First-principles data

| Compound | Symmetry | Theory | Remark | Result |
|---|---|---|---|---|
| Sn2Si5Ge | Pm | r2SCAN+rVV10 | doubtful: the gap is so narrow that the bands may be inverted | directional harmonic mean hole mass ⟨1/mh*⟩⁻¹ 0.149 m_e |
| Zn2Ge2P3Bi | C2 | GGA-PBEsol | - | directional harmonic mean hole mass ⟨1/mh*⟩⁻¹ 0.245 m_e; G_Hill 39.45 GPa; polycrystalline Young's modulus (Hill) 99.41 GPa; ν_VRH 0.260; longitudinal sound velocity vl (polycrystalline) 4.729 km/s |
| Sn2LaKO6 | C2/m | r2SCAN+D3(BJ) | doubtful | directional harmonic mean hole mass ⟨1/mh*⟩⁻¹ 4.838 m_e |
| Ga2ZnTe2Se2 | C2 | PBEsol+U+D3(BJ)-ATM | - | directional harmonic mean hole mass ⟨1/mh*⟩⁻¹ 0.189 m_e; G_Hill 24.83 GPa; polycrystalline Young's modulus (Hill) 62.61 GPa; highest Γ-point phonon frequency of the simulation cell 239.9 1/cm; ν_VRH 0.261; longitudinal sound velocity vl (polycrystalline) 3.663 km/s |
| ZnCdCa2Te2Se2 | Pmm2 | mTASK | doubtful | directional harmonic mean hole mass ⟨1/mh*⟩⁻¹ 1.476 m_e |
| Al2In2P3Sb | R3m | LDA | - | directional harmonic mean hole mass ⟨1/mh*⟩⁻¹ 0.218 m_e |
| GaAlIn2Ba4O10 | Imm2 | r²SCAN | doubtful | directional harmonic mean hole mass ⟨1/mh*⟩⁻¹ 0.715 m_e; mixing energy relative to Ba2InGaO5 and Ba2InAlO5 in the Ima2 structure -0.414 meV atom⁻¹ |
| BaNa4P2 | R-3m | optB88-vdW | - | directional harmonic mean hole mass ⟨1/mh*⟩⁻¹ 0.758 m_e |
| Al2GaInSb4 | I-4 | LDA | - | directional harmonic mean hole mass ⟨1/mh*⟩⁻¹ 0.083 m_e |
| AlLu2ScO6 | C2/m | GGA-PBEsol | - | directional harmonic mean hole mass ⟨1/mh*⟩⁻¹ 1.202 m_e; G_Hill 71.66 GPa; polycrystalline Young's modulus (Hill) 190.3 GPa; ν_VRH 0.328; longitudinal sound velocity vl (polycrystalline) 5.989 km/s |
| Al4BAs5 | R3m | MN15-L | - | directional harmonic mean hole mass ⟨1/mh*⟩⁻¹ 0.286 m_e |
| RuZrTe | F-43m | WC | - | directional harmonic mean hole mass ⟨1/mh*⟩⁻¹ 0.717 m_e; G_Hill 64.82 GPa; polycrystalline Young's modulus (Hill) 170.5 GPa; elastic stiffness coefficient c11 246.5 GPa; elastic stiffness coefficient c12 107.2 GPa |
| MgAl2SnO6 | R3 | LDA | - | directional harmonic mean hole mass ⟨1/mh*⟩⁻¹ 1.760 m_e |
| Rb2AgIrCl6 | P-3m1 | r²SCAN | - | directional harmonic mean hole mass ⟨1/mh*⟩⁻¹ 2.024 m_e |
| GaLaOSe2 | Pbcm | r2SCAN+D3(BJ)-ATM | doubtful | directional harmonic mean hole mass ⟨1/mh*⟩⁻¹ 0.507 m_e |
| Ca3PBr3 | Pm-3m | r2SCAN+D3(BJ)-ATM | - | directional harmonic mean hole mass ⟨1/mh*⟩⁻¹ 0.444 m_e |
| Zn4CdS2Te3 | R3m | WC | - | directional harmonic mean hole mass ⟨1/mh*⟩⁻¹ 0.212 m_e |
| PbCs2Cl5Br | I4mm | rMGGAC | doubtful | directional harmonic mean hole mass ⟨1/mh*⟩⁻¹ 1.581 m_e |
| HgN2 | C2/m | MGGAC | - | directional harmonic mean hole mass ⟨1/mh*⟩⁻¹ 0.377 m_e |
| PdRb2SSe | Imm2 | GGA-PBEsol | doubtful | directional harmonic mean hole mass ⟨1/mh*⟩⁻¹ 1.429 m_e |
| Ba3P2S8 | R-3m | GGA-PBEsol | doubtful | directional harmonic mean hole mass ⟨1/mh*⟩⁻¹ 0.644 m_e |
| LaSeF | R-3m | TASK | - | directional harmonic mean hole mass ⟨1/mh*⟩⁻¹ 0.884 m_e |
| LuNaPo2 | R-3m | GGA-PBEsol | - | directional harmonic mean hole mass ⟨1/mh*⟩⁻¹ 0.170 m_e; G_Hill 17.89 GPa; polycrystalline Young's modulus (Hill) 44.66 GPa; elastic stiffness coefficient c11 62.10 GPa; elastic stiffness coefficient c12 16.93 GPa |
| NbTaGa2O8 | P2 | mBEEF | doubtful | directional harmonic mean hole mass ⟨1/mh*⟩⁻¹ 1.599 m_e |